DFT results

Au3Ni2Ti3 in P-62m, no. 189
functional: PBEsol
single-crystal elastic constant C33: 212.0 GPa
single-crystal elastic constant C44: 58.95 GPa
Poisson's ratio (Voigt–Reuss–Hill average): 0.333
polycrystalline longitudinal sound velocity: 4.670 km s⁻¹
S-wave velocity of the polycrystalline material: 2.338 km s⁻¹
θD^el: 317.3 K

C2P2TiV3 in P3m1, no. 156
functional: HSE06
single-crystal elastic constant C33: 450.5 GPa
single-crystal elastic constant C44: 234.3 GPa
Poisson's ratio (Voigt–Reuss–Hill average): 0.216
polycrystalline longitudinal sound velocity: 9.365 km s⁻¹
S-wave velocity of the polycrystalline material: 5.633 km s⁻¹
θD^el: 832.0 K